crystal  space group  system  theory  remark  result
reaction Ir(CH2CHCHCH2)(Cp)* → Ir(CH2CHCHCH2)* + (Cp)* on Ir(211) precovered with 5.5 H per nm²  -  simulation cell of 1.82 nm² in the surface plane  rev-vdW-DF2  this method missed its lab check on clean surfaces' barriers; the barrier may be far too high, as the path may not begin at the reactant's lowest pose; the clean surface was searched harder than the layer; DFT didn't follow the whole path; the clean surface's value is doubtful; it binds differently on the clean surface  transition-state destabilisation relative to the clean surface, both energies referenced to the gas (positive = less stable) 2.62 eV
bare Ru(101̄0) substrate  -  ordered monolayer of the amine C6H7N (R-NH2 → RNH2*, R = phenyl), 3.49 molecules/nm², 2 per cell  BEEF-vdW on rev-vdW-DF2 geometries  not checked against measurements; a ring has leant over, and binds through its carbons  reaction energy per molecule relative to the uncoated surface and gas-phase molecules (negative = favorable) -0.89 eV
titanium carbide (TiC)  Fm3̄m  fluorine interstitial (Fᵢ), lowest-energy site, F kicks out C and occupies its site, F coordinated by 6 Ti and 1 C, host C displaced off-lattice, F referenced to HF with H₂ as by-product  PBEsol on rescaled r2SCAN geometries  not checked against measurements  energy of solution ΔE_sol (ZPE not included) 1.99 eV; solution energy with zero-point vibrational energy (ZPVE) evaluated at the r2SCAN level 1.94 eV
dissociation of adsorbed CHCCHCHCHC into adsorbed CHCHCHC and CHC on Ni/Si-terminated NiSi(010) (lattice parameters b < a < c)  -  -  RPBE//rev-vdW-DF2  the surface itself rearranges; a much lower path may exist  energy barrier for the surface reaction from the adsorbed initial state 1.89 eV
amorphous Ta2O5 with 4.7 OH per nm²  -  surface O atom (bonded to Ta, and to Al of the adsorbate; 0.2 Å below the adsorbate-free surface's top heavy atom) beside the adsorbed product of the step O-H* + O-AlMeCl* → (O)2AlCl* + CH4 (earlier: AlMe2Cl monomer binds at O-H and loses Me as CH4), coverage 0.79 per nm²  HSE06 ΔSCF on r2SCAN+rVV10 geometries  its lab check passed, but had no case like this; one small patch, and a learned potential made the glass; the surface is metastable, as it has a lower form; the product may have lower forms  O 1s core ionization energy (relative to the vacuum level of the surface with no adsorbate, calibrated using one experimental peak) 535.04 eV; XPS chemical shift of O 1s from the substrate component -0.27 eV
zinc-blende ZnS(110) with 1 ML of H₂S (one per surface Zn), one-third dissociated into SH and H  -  band of the torsion of SH2 bonded to Zn (one mode per cell) at the reacting site after the step S-H* + MoO2Cl2 → S-MoO2Cl* + HCl, lateral cell size 1.2 nm²  PBEsol  not checked against measurements; the product may have lower forms; less sure, as it couples to atoms that were held; rough, from few k-points  absolute IR intensity A per cell (E ∥ surface, both directions summed) 130 km/mol
the reaction Ti(C6H6)2(g) + 2 SiH4(g) → TiSi2(s) + C6H6(g) + 3 C2H2(g) + 4 H2(g)  -  -  r2SCAN+rVV10//rev-vdW-DF2  this method missed its lab check, putting depositions too far uphill  electronic contribution to the reaction energy 5.65 eV; ΔrG at 200 °C, pi = 1 bar for every gas 1.96 eV; ΔrG at 300 °C, pi = 1 bar for every gas 1.26 eV; ΔrG at 400 °C, pi = 1 bar for every gas 0.56 eV
a-InGaZnO (In:Ga:Zn = 5:1:3)  -  O atom (neighbours Zn at 1.97 Å (which has 4 O), In at 2.18 Å (5 O), In at 2.20 Å (6 O), In at 2.25 Å (6 O)), non-defective cell, melt-quench realization 5, spectrum broadened by 1 eV, photon energies calibrated using the experimental ZnO peak  r2SCAN with a full core hole  not checked against measurements; a learned potential made the glass  O K-edge absorption cross section at the 1st of 3 peaks 0.89 Mb; O K-edge absorption cross section at the 2nd of 3 peaks 0.88 Mb; O K-edge XAS peak height (absolute cross section, 3rd of 3 peaks) 0.89 Mb
bare cubic TaN(100), distorted  -  Cl atom (bonded to Ta of the surface) of the adsorbed product of the step MoO2Cl2 → MoO2Cl* + Cl*, coverage 0.65 per nm²  r2SCAN+rVV10  the thin slab distorts; the surface is metastable, as it has a lower form; the program warned about the relaxation's electronic state; the product may have lower forms  adsorbate–substrate bond distance d(Cl–Ta) 2.37 Å; height z (z = 0 at the top heavy atom of the adsorbate-free surface) 1.8 Å
a-InGaZnO (In:Ga:Zn = 10:1:1)  -  In atom (bonded to 5 O at 2.08 to 2.15 Å), quenched, defect-free, sample ID 5  r2SCAN  such values missed their lab check, which had only other elements; a learned potential made the glass  ¹¹⁵In quadrupolar coupling constant C_Q 157 MHz; EFG asymmetry parameter η 0.53
transition state of the gas-phase ligand exchange Ni(Me-amd)2 + SiH2Cl2 → Ni(Me-amd)Cl + SiH2ClN(C(CH3)(NCH3))(CH3)  -  triplet path, step 2 of 2; Me-amd: N,N'-dimethylacetamidinate  ωB97X-D3(BJ)  -  abs(ν_imag) 100 cm⁻¹; Hirshfeld group charge Q of the atoms originating from the first reactant 0.26 e; sum of atomic spin populations over the first reactant 1.95
gaseous MoO2(Me-amd)2  -  name: bis(N,N'-dimethylacetamidinato)dioxomolybdenum  binary-encounter-Bethe (BEB) theory on G0W0 levels//ωB97X-D3(BJ)  not checked against measurements  k_ion (Maxwellian electrons, kBT = 2 eV) 1.3e-15 m³/s; k_ion (Maxwellian electrons, kBT = 3 eV) 9e-15 m³/s; k_ion (Maxwellian electrons, kBT = 5 eV) 5.4e-14 m³/s; k_ion (Maxwellian electrons, kBT = 10 eV) 2.7e-13 m³/s
reactant complex of the gas-phase ligand exchange TaBr5 + Al(N(CH3)2)3 → Ta(N(CH3)2)Br4 + Al(N(CH3)2)2Br  -  singlet state  r2SCAN-D4//ωB97X-D3(BJ)  not checked against measurements  enthalpy relative to the separated reactants at 298 K -42.8 kJ/mol
clean (110) facet of NiAl  -  ordered monolayer of the carboxylic acid C13H23F3O2 (R-COOH → RCOO* + ½ H2, R = 12,12,12-trifluorododecyl), 4.33 molecules/nm², 1 per cell  r2SCAN+rVV10 on rev-vdW-DF2 geometries  this kind of calculation missed its lab check; such changes were mostly too negative  work function shift ΔΦ on coating -0.57 eV
an extra Mn atom in amorphous Si3N4  -  charge +2, Fermi level at mid-gap, mean over cells' lowest sites  DD-PBE0 on r2SCAN geometries  not checked against measurements; a learned potential made the glass; the guest binds to a flaw of the glass in some cells; the glass settled further in some cells  solution energy relative to an isolated Mn atom -2.48 eV
rhombohedral AlLaO₃  R3̄c  copper at the aluminum position (Cu_Al), M_tot = 2 μ_B at q = 0, M_tot = 1 μ_B at q = -1  HISS + one-dimensional multiphonon theory with HSE06 coupling  other routes probably dominate; such values missed their lab check badly, and real capture can be far faster  hole-capture cross section of the -1 charge state at 300 K, direct multiphonon process 7.9e-18 cm²
gas-phase oxidative addition NbCp(CO)3 + H2O → NbHCp(OH)(CO)3  -  -  ωB97X-D3(BJ)  -  Hirshfeld charge on Nb in the product 0.41 e
near-interface indium dangling bond (backed by two phosphorus atoms and one oxygen atom) in a stack of Al₂O₃ on indium-terminated InP(001)  -  0.5 Å into the InP from interface 1, the upper cation-terminated (001) face of InP against Al2O3, total charge 0, reaction: In• + HCl → In-Cl + H  HISS  one path at one site in one model; the released atom ends up bonded, not free; not checked against measurements  initial-state energy relative to the isolated neutral dangling bond and gas-phase HCl -0.03 eV
AuAl₂ intermetallic  Fm3̄m  unsupported (110) film with a thickness of 0.64 nm, made, thickness of 3 atomic planes  PBEsol on rescaled r2SCAN geometries  not checked against measurements  energy ΔE above the bulk crystalline phase (T = 0 K) 0.470 eV/atom; excess energy per unit nominal surface area at 0 K 1.33 J m-2
hydroxylated α-Al₂O₃ (0001) with a bridging OH density of 15.3 nm⁻²  -  reaction O-H* + Al(iPr)3 → O-Al(iPr)2* + C3H8 (first ligand exchange), periodic cell with a 1.37 nm² cross section  rev-vdW-DF2//r2SCAN+rVV10  r2SCAN+rVV10 missed its lab check on barriers; the saddle covers only part of the step  E_act (adsorbed reactants → TS) 0.67 eV; energy of the transition state with respect to the infinitely separated reactants -0.75 eV; reverse activation energy relative to the adsorbed products 2.24 eV; overall ΔE‡ including the desorption step (greatest rise from any state to any that follows it) 0.67 eV
one N atom on free-standing graphene with a divacancy rebuilt as three pentagons and three heptagons  -  -  rev-vdW-DF2 on r2SCAN+rVV10 geometries  r2SCAN+rVV10 missed the one such barrier measured; bonds of the sheet break open; partly strain, at r2SCAN+rVV10's lattice constant  ΔE from the free atom to the saddle point for through-sheet diffusion -3.67 eV; saddle-point energy for passage through the sheet, referenced to ½ N₂ 1.45 eV; ΔETS (permeation, pristine-sheet adatom reference) -2.88 eV
adsorbate-free Nb(110)  -  Cl atom (bonded to 3 Nb of the surface) of the adsorbed product of the step MoCl5 → MoCl4* + Cl*, surface concentration Γ = 0.81 nm⁻²  PBEsol ΔSCF on r2SCAN+rVV10 geometries  not checked against measurements; the product may have lower forms  ΔBE(Cl 2p3/2) vs. Cl bonded to H in HCl(g) (adsorbate-free surface work function Φ added) -3.21 eV
amorphous In-Ga oxide (In:Ga = 3:1)  -  O atom (bonded to 3 In and 1 Ga; 3.88 Å from the defect) at interstitial H (charge -1; as H on metal; nearest metals In at 1.8 Å, In at 1.9 Å, Ga at 2.8 Å, In at 3.1 Å and In at 3.4 Å)  r2SCAN  such values missed their lab check; a learned potential made the glass; usually not the lowest form at this charge  ¹⁷O NMR quadrupolar coupling parameter C_Q -2.38 MHz; EFG asymmetry parameter η 0.53
aqueous reaction in which the HO₂⁻ anion oxidizes the germanium–silicon bond of the SiGe model cluster GeF₃-SiH₃  -  alternative path (not the lowest found) via multi-step oxidation, 3 extra explicit waters, 1 M etchant  LC-ωPBE-D3(BJ)/SMD//B3LYP-D4  this method missed its lab check; rough, as a constrained structure stands in for a saddle; ωB97M-V's barriers for Ge and SiGe are far above those from measured etch rates  activation free energy at 25 °C (largest rise from the reactants or any earlier minimum) 141.5 kJ/mol
amorphous SiO₂ surface with 4.1 OH groups per nm²  -  band of the Si-O stretch of O bonded to Hf and Si (mixed with the symmetric Hf-O stretch of O bonded to Hf and Si; the higher in wavenumber of 2 such; one mode per cell) at the reacting site after the step O-H* + O-HfBr3* → (O)2HfBr2* + HBr (earlier: HfBr4 binds at O-H and loses Br as HBr), lateral cell size 1.5 nm²  r2SCAN+rVV10  such values missed their lab check in r2SCAN+rVV10; one small patch, and a learned potential made the glass; the product may have lower forms  harmonic wavenumber 1073 cm⁻¹; harmonic frequency with H replaced by D 1071 cm⁻¹
gas-phase ion-pair formation e⁻ + SbCl2(OiPr) → SbCl(OiPr)⁺ + Cl⁻ + e⁻  -  -  CCSD(T)//ωB97X-D3(BJ)  not checked against measurements  thermochemical threshold at 0 K 7.44 eV
6-atom Nb cluster on the bare GaAs(110) surface  -  not reacted with the substrate  HSE06+D3(BJ)//r2SCAN+rVV10  the same calculation in r2SCAN+rVV10 missed its lab check; an atom lies within the surface; a larger cell may hold a lower, longer shape; rests on an intact structure that is metastable against reacting with the surface; the flat form isn't level  flat-lying to heaped or upright conversion energy -1.79 eV
amorphous La2O3  -  reaction La-O + CH3OH → La-OCH3 + H-O of one molecule with one La-O bond, at one 2.48 Å bond picked as typical, with the attacked La bonded to 7 O, and the leaving O to 4 La at angles of 93°, 98° and 103° to the bond, in the product  r2SCAN+rVV10  a learned potential made the glass; other bonds change too; the molecule falls apart with no barrier; the attacked bond doesn't fully break  internuclear distance r between the attacked lanthanum and the leaving oxygen 2.69 Å; interatomic distance from the attacked La center to the O of the reacting molecule 2.79 Å; d(O_molecule–H_transferred) 1.75 Å; O···H distance (leaving atom to transferred atom) 0.98 Å
surface reaction RhCl(CO)* → RhCl* + CO* on the (011) face of MnP-type RhSi (lattice axes ordered b < a < c) with Si termination and 15.2 preadsorbed Si per nm²  -  simulation cell of 1.58 nm² in the surface plane  rev-vdW-DF2  this method missed its lab check on clean surfaces' barriers; the surface itself rearranges; the barrier may be too high, as the path starts above the reactants' lowest state  reverse activation energy relative to the separately adsorbed products 0.69 eV
InP(001) 2×2 surface under H coverage  -  reaction GaCl3(g) + H* → GaCl2* + HCl(g) (exchange with a surface group; the molecule's Cl atom bonds to the surface group's H atom, and the rest of the molecule stays on the surface) at a surface P atom, one H atom per surface dimer, 1.39 nm² supercell  r2SCAN+rVV10  the saddle may be that of another motion  ZPE shift of the forward reaction barrier, from the adsorbed state -0.04 eV; change in the transition-state energy on including ZPE, versus separated reactants -0.03 eV
sodium in place of an tungsten atom in amorphous W₆₄B₂₀N₁₆  -  site average  r2SCAN  not checked against measurements; a learned potential made the glass  substitutional defect formation energy (bulk Na and bulk W reservoirs) 2.47 eV
Si replacing Ga near the interface between an Al₂O₃ overlayer and GaN(0001)  -  depth 0.9 Å in the GaN, Ga-polar (0001) face against Al₂O₃, interface 1  TASK  one site in one model; shallow levels aren't counted  q (E_VBM ≤ EF ≤ E_CBM, GaN) 1 e